- S1 Te1 Zn2 (P3m1), P3m1 ordering, 12% unlike pairs: DFT (PBE) average volume per atom 24.6 Å3/atom
- Hg1 Mg1 Se2 (P-4m2): DFT-LDA average volume per atom 27.0 Å3/atom
- B1 C5 Hf3 Ta3 (Cm), biaxially strained by -1.6% in the (001) plane: DFT (PBEsol) average volume per atom 11.4 Å3/atom
- Al4 Mg3 (C2/m), biaxially strained by +2% in the (001) plane: EAM (force field) (remark: doubtful: it relaxed to a cell whose proportions differ from the given one's by over 8%) average volume per atom 19.6 Å3/atom